Simulation summary

formula	symmetry	case	theory	remark	Hf-177 isotropic HFCC [MHz]	dipolar ¹⁷⁷Hf hyperfine coupling constant T (A∥ = a_iso + 2T) [MHz]
HfO2	Pca21	complex formed by an O interstitial and an O interstitial, charge +1, spin 1/2, about C1 symmetry, nucleus: Hf with 8 O at 1.99 to 2.28 Å, 2.97 Å from the atom with the most spin	DD-PBE0 on HSE06 geometries	this charge is never the stable one; the electron may be partly the host's own; the isotropic part lacks core polarization	8.87	1.81